Computed values

| Crystal | System | Functional | Remark | Net Ir growth per cycle (400 °C) [atoms/nm²] |
|---|---|---|---|---|
| thermal ALD of Ir on Ir(100) from Ir(EtCp)(cod), then O3 | doses: 10 Pa for 2 s then 100 Pa for 10 s, with 5 s purges, cod: 1,5-cyclooctadiene | a mean-field microkinetic model on optB88-vdW//rev-vdW-DF2 (worse than guessing on published processes) | this model missed its lab check; the model has no sink for the precursor's carbon, so any that stays limits growth; etching; that may be false, as this functional puts deposition too far uphill; the outcome rests on a by-product's vapour pressure, which is very unsure; etching may be this functional's error | -0.65 |